rev-vdW-DF2 predicts that the reaction Ru(PhEt)(chd)* → Ru(chd)* + PhEt* on Ru(0001) precovered with 7.5 NH per nm² (1.59 nm² cell, PhEt: ethylbenzene, chd: 1,3-cyclohexadiene) (remark: DFT didn't follow the whole path) has a d_TS(Ru-C), breaking bond of 2.18 Å, a TS imaginary mode frequency with a frozen slab (absolute value) of 49 cm-1, a q_ads(TS), net Bader charge of 0.08 e and an E_ZPE(TS) − E_ZPE(IS) of -0.04 eV.